DFT results

## pseudomorphic Cu/c-TaN(100) with a clean substrate surface
rev-vdW-DF2 results
remark: the same calculation in r2SCAN+rVV10 missed its lab check on wetting; a form with a torn or sheared substrate is lower; includes a change of the substrate itself; a soft, vacancy-free slab, unlike the real crystal; the slab's layers can slide, which moves energies by 0.2 eV
energy per atom to add ML 3, referenced to strain-free bulk metal: 0.09 eV

## pseudomorphic Rh/c-TaN(100) with a clean substrate surface
DFT (PBEsol) results
remark: the same calculation in r2SCAN+rVV10 missed its lab check on wetting; a layer relaxed to another structure in this method; includes a change of the substrate itself; a form with a torn or sheared substrate is lower; a soft, vacancy-free slab, unlike the real crystal; the slab's layers can slide, which moves energies by 0.2 eV
energy per atom to add ML 3, referenced to strain-free bulk metal: -0.10 eV

## coherently strained Os on Au(110)
rev-vdW-DF2 results
remark: the same calculation in r2SCAN+rVV10 missed its lab check on wetting; two layers have merged into one denser, buckled layer
energy per atom to add ML 3, referenced to strain-free bulk metal: 0.52 eV

## coherently strained Os on Pd(111)
RPBE results
remark: the same calculation in r2SCAN+rVV10 missed its lab check on wetting; the program warned about an electronic state; the slab's magnetism may be an artefact
energy per atom to add ML 3, referenced to strain-free bulk metal: 0.01 eV

## coherently strained Pb on Nb(100)
DFT (PBEsol) results
remark: the same calculation in r2SCAN+rVV10 missed its lab check on wetting; a layer relaxed to another structure in this method
energy per atom to add ML 3, referenced to strain-free bulk metal: 0.06 eV

## pseudomorphic Pt on bare ZrN(100)
DFT (PBEsol) results
remark: the same calculation in r2SCAN+rVV10 missed its lab check on wetting
energy per atom to add ML 3, referenced to strain-free bulk metal: -0.03 eV

## pseudomorphic Pb on Mo(100)
rev-vdW-DF2 results
remark: the same calculation in r2SCAN+rVV10 missed its lab check on wetting; a layer relaxed to another structure in this method
energy per atom to add ML 3, referenced to strain-free bulk metal: 0.22 eV

## pseudomorphic Os/c-TaN(100) with a clean substrate surface
rev-vdW-DF2 results
remark: the same calculation in r2SCAN+rVV10 missed its lab check on wetting; a layer relaxed to another structure in this method; includes a change of the substrate itself; a form with a torn or sheared substrate is lower; a soft, vacancy-free slab, unlike the real crystal; the slab's layers can slide, which moves energies by 0.2 eV
energy per atom to add ML 3, referenced to strain-free bulk metal: 0.64 eV